Simulation summary

trigonal MgYNi<sub>2</sub>Ga<sub>2</sub> in P-3m1, trigonal, (10-10) face, 14.4 Å slab
functional: vdW-DF2
remark: doubtful: it includes the strain energy of another functional's geometry
γ<sub>surf</sub>: 1.26 J/m2

tetragonal Y<sub>5</sub>Pd<sub>4</sub>In in P4/mmm, tetragonal, (110) face, 9.9 Å slab
functional: PBEsol
γ<sub>surf</sub>: 1.13 J/m2

La3As2S in Immm, (100) surface, 8.5 Å film
functional: GAM
γ<sub>surf</sub>: 0.93 J/m2

La2AsSe in P4/mmm, (110) surface, 15.2 Å film
functional: optB88-vdW
remark: doubtful: it includes the strain energy of another functional's geometry
γ<sub>surf</sub>: 0.72 J/m2

cubic Mn<sub>2</sub>As (dimanganese arsenide) in F-43m, cubic, (110) face, 9.7 Å slab
functional: LDA
remark: doubtful: it includes the strain energy of another functional's geometry
γ<sub>surf</sub>: 2.23 J/m2

SrLaGa2 in P21/m, (010) surface, 4.3 Å film
functional: HSE06
remark: doubtful: it includes the strain energy of another functional's geometry
γ<sub>surf</sub>: 0.80 J/m2

BaSrZnP₂ (110) in Cmc2₁, 8.2 Å slab
functional: PET-OMAD-S+D3(BJ) (machine-learned potential)
γ<sub>surf</sub>: 1.15 J/m2

V4Al5 in I4/mmm, (001) surface, 3.5 Å film
functional: r2SCAN
γ<sub>surf</sub>: 2.02 J/m2

FeCoNi2 in P-3m1, (10-10) surface, 4.3 Å film
functional: PBEsol
γ<sub>surf</sub>: 2.48 J/m2

rhombohedral Sr<sub>2</sub>AsCl in R-3m, rhombohedral, (10-10) face, 7.7 Å slab
functional: HISS
remark: doubtful: it includes the strain energy of another functional's geometry
γ<sub>surf</sub>: 0.77 J/m2

monoclinic Fe<sub>4</sub>Pt<sub>3</sub>Pd<sub>2</sub> in C2/m, monoclinic, (001) face, 15.3 Å slab
functional: PBEsol
γ<sub>surf</sub>: 2.45 J/m2

Ti2Nb in I4/mmm, (001) surface, 4.4 Å film
functional: HSE06
remark: doubtful: it includes the strain energy of another functional's geometry
γ<sub>surf</sub>: 1.69 J/m2

trigonal Zr<sub>4</sub>CSb<sub>2</sub>As in P-3m1, trigonal, (11-20) face, 7.2 Å slab
functional: PBEsol
γ<sub>surf</sub>: 1.56 J/m2

tetragonal RbKCdO<sub>2</sub> in I4mm, tetragonal, (100) face, 8.0 Å slab
functional: PBEsol
γ<sub>surf</sub>: 0.32 J/m2

zircon-type praseodymium chromate(V), (110) face, 5.1 Å slab
functional: PET-OMat-S (machine-learned potential)
γ<sub>surf</sub>: 0.57 J/m2

orthorhombic SrMg<sub>2</sub>Pt in Cmcm, orthorhombic, (001) face, 12.2 Å slab
functional: PBEsol
γ<sub>surf</sub>: 0.80 J/m2

trigonal PtB (platinum monoboride) in P-3m1, trigonal, (10-10) face, 15.9 Å slab
functional: r2SCAN
γ<sub>surf</sub>: 1.62 J/m2

tetragonal YRh<sub>2</sub>As<sub>2</sub> in P4/nmm, tetragonal, (100) face, 4.2 Å slab
functional: AM05
remark: doubtful: it includes the strain energy of another functional's geometry
γ<sub>surf</sub>: 1.17 J/m2

tetragonal ScZrN<sub>2</sub> in P4/mmm, tetragonal, (110) face, 11.3 Å slab
functional: PET-OMat-S (machine-learned potential)
γ<sub>surf</sub>: 1.21 J/m2

rhombohedral RbAlSbH in R3m, rhombohedral, (11-20) face, 4.4 Å slab
functional: r2SCAN
γ<sub>surf</sub>: 0.36 J/m2

cubic MgRhSb in F-43m, cubic, (110) face, 6.6 Å slab
functional: HISS
remark: doubtful: it includes the strain energy of another functional's geometry
γ<sub>surf</sub>: 1.02 J/m2

orthorhombic BeZnS<sub>2</sub> in Pmc2<sub>1</sub>, orthorhombic, (010) face, 6.3 Å slab
functional: r2SCAN
γ<sub>surf</sub>: 0.58 J/m2

trigonal Ni<sub>3</sub>Au<sub>2</sub>CuSn<sub>6</sub> in P-31m, trigonal, (11-20) face, 10.6 Å slab
functional: MACE-MPA-0 (machine-learned potential)
γ<sub>surf</sub>: 0.72 J/m2

α″-Fe<sub>8</sub>N, (101) face, 12.4 Å slab
functional: MEAM (force field)
γ<sub>surf</sub>: 2.00 J/m2

monoclinic Hg<sub>3</sub>SSe<sub>2</sub> in Cc, monoclinic, (010) face, 6.4 Å slab
functional: LDA
remark: doubtful: it includes the strain energy of another functional's geometry
γ<sub>surf</sub>: 0.35 J/m2

tetragonal Pb<sub>3</sub>Sn<sub>2</sub>SSe<sub>4</sub> in I4/mmm, tetragonal, (100) face, 6.4 Å slab
functional: optPBE-vdW
remark: doubtful: it includes the strain energy of another functional's geometry
γ<sub>surf</sub>: 0.60 J/m2

monoclinic HgSbTeI in Cm, monoclinic, (010) face, 10.6 Å slab
functional: PET-OMat-S (machine-learned potential)
γ<sub>surf</sub>: 0.25 J/m2

tetragonal MgHfZrPd in P4mm, tetragonal, (110) face, 6.9 Å slab
functional: PBEsol
γ<sub>surf</sub>: 1.69 J/m2

orthorhombic Ti<sub>2</sub>NbMo<sub>3</sub> in Amm2, orthorhombic, (010) face, 8.7 Å slab
functional: r2SCAN
γ<sub>surf</sub>: 2.52 J/m2

RuNi2Ga3 in P4/mmm, (101) surface, 8.4 Å film
functional: PBEsol
γ<sub>surf</sub>: 2.05 J/m2

orthorhombic PtAu<sub>5</sub> in Cmmm, orthorhombic, (010) face, 11.9 Å slab
functional: r²SCAN+SOC
γ<sub>surf</sub>: 1.17 J/m2

Ba2H3I in P-3m1, (11-20) surface, 4.4 Å film
functional: LDA
remark: doubtful: it includes the strain energy of another functional's geometry
γ<sub>surf</sub>: 0.47 J/m2